DFT results

Compound  Symmetry  System  Theory  Remark  Result
ordered Mg0.5Zn0.5Hf0.25Zr1.75  I4mm, tetragonal  +3% uniaxial strain along [001]  rVV10  -  mean atomic volume 22.1 Å3/atom
Al2RuPd  Fm-3m  on the lattice of Hf2RuPd  HSE06  -  mean density of states in a window of roughly ±0.2 eV centred on E_F 0.415 states/eV per atom
CoCu5  Cmmm, orthorhombic  -  PBEsol+SOC  -  net spin moment 0.20 μB per atom
NbHfS4  P-6m2  -  r2SCAN+D3(BJ)  -  mean atomic volume 20.9 Å3/atom
CaTe  P6_3/mmc, hexagonal  +1.5% uniaxial strain along [1-100]  GGA-PBEsol  without LO-TO splitting  ω_max(Γ) 250 cm^-1
Si6Sn2CGe3  Fmm2, orthorhombic  -  HSE12s  -  directional harmonic mean hole mass ⟨1/m_h*⟩⁻¹ 0.285 m_0; arithmetic mean of the Voigt and Reuss shear moduli 50.25 GPa; Young's modulus (Voigt–Reuss–Hill average) 125.2 GPa; largest normal-mode wavenumber at the simulation cell's Brillouin-zone center 693.5 cm^-1; excess enthalpy over a mechanical mixture of Fmm2 Si2CGe and Fmm2 Si2SnGe 42.13 meV atom⁻¹; isotropic Poisson ratio (VRH) 0.245
ordered CaMnRhAs1.5P0.5  C2, monoclinic  -  GGA-PBEsol  doubtful: it relaxed to a cell whose proportions differ from the given one's by over 8%  calculated E_g 0.00 eV
W4ZnGeC2  P-6m2, hexagonal  -  TM  -  mean atomic volume 13.1 Å3/atom
La2RhPd  P4/mmm  -  mBEEF  -  mean atomic volume 23.4 Å3/atom
CaYNO  P4/mmm, tetragonal  -  WC  -  calculated minimum direct energy gap 0.646 eV
SrZn2Bi2  P-3m1, trigonal  -  PET-MAD-S 1.6 (machine-learned potential)  -  lowest zone-centre optic mode frequency (negative when imaginary) 34.67 cm^-1
V2O  P-3m1  on the lattice of Ti2O  r²SCAN  without LO-TO splitting  ω_max(Γ) 384 cm^-1
zinc-blende BeO  -  +2% biaxial strain in the (110) plane, other dimensions held  SevenNet-0 (machine-learned potential)  -  strain energy 8.869 meV atom⁻¹; mean in-plane normal stress in the tension-positive convention 9.514 GPa
TiRuGa  Imma  -  PET-OMat-S (machine-learned potential)  -  lowest zone-centre optic mode frequency (negative when imaginary) -111.0 cm^-1
InGa2Al3P6  P-4m2, tetragonal  -  GFN1-xTB (tight binding)  -  bulk modulus B_0 71 GPa
ordered Hf0.2Zr0.8Se2  P-3m1, trigonal  +3% uniaxial strain along [11-20]  r2SCAN+rVV10  without LO-TO splitting  ω_max(Γ) 259 cm^-1